Compound & Case & Method & Remark & Core-level Ga 2p3/2 binding-energy shift (relative to the substrate's own line) [eV] \\
\hline
bare amorphous InGaZnO4 & surface Ga atom (bonded to 4 O, and to S of the adsorbate; 1.7 Å below the adsorbate-free surface's top heavy atom) beside intact adsorbed EtSH, coverage 0.86 per nm² & HSE06 ΔSCF on r2SCAN+rVV10 geometries & its lab check passed, but had no case like this; one small patch, and a learned potential made the glass; at best metastable, as a reacted form is lower & -0.22 \\